At the r2SCAN+rVV10 level, Sr₂NbO₃N [Imm2, orthorhombic] shows an E_f of -2.7 eV/atom.